ωB97M-V//ωB97X-D3(BJ) gives the gas-phase dissociative electron attachment e⁻ + SiCl(NHMe) → SiCl⁻ + NHMe (remark: not checked against measurements) a thermochemical threshold energy at 0 K of 3.23 eV. r2SCAN-D4//ωB97X-D3(BJ) gives dissociative electron attachment to gas-phase C₂HF₃ yielding C₂F₃⁻ + H (parent molecule: trifluoroethylene) (remark: not checked against measurements) a thermochemical threshold energy at 0 K of 2.68 eV. PBE0-D3(BJ)//ωB97X-D3(BJ) predicts that the reaction SiClBr₂I(g) + e⁻ → SiBr₂I⁺(g) + Cl⁻(g) + e⁻ (remark: not checked against measurements) has a thermochemical threshold energy at 0 K of 8.33 eV. ωB97M-V//ωB97X-D3(BJ) predicts that the gas-phase dissociative ionization e⁻ + PMe2(OSiMe3) → PMe2 + OSiMe3⁺ (rearranged) + 2 e⁻ (remark: not checked against measurements) has a thermochemical threshold energy at 0 K of 10.28 eV.